Calculated properties

According to ωB97M-V/SMD//B3LYP-D4 with no outer waters, the aqueous species Zn(C6H4NO2)(H2O)4⁺ (octahedral, singlet, ligand bound by 1 carboxyl O and 1 ring N; ligand, in any protonation state: picolinate) has a HOMO energy of -10.007 eV, a LUMO level (possibly a diffuse orbital) of 0.268 eV, a continuum solvation energy of -414.4 kJ mol⁻¹ and an electric dipole moment with respect to the center of mass of 22.25 D.